Simulation summary

r2SCAN meta-GGA gives Rh3PdIn4 [No. 166] a density of states at the Fermi level of 0.74 per eV per atom.
r2SCAN meta-GGA gives Ca2PtGe3 [No. 69] a position of the reflectivity dip of 740 nm and a minimum reflectance of the dip of 33 %.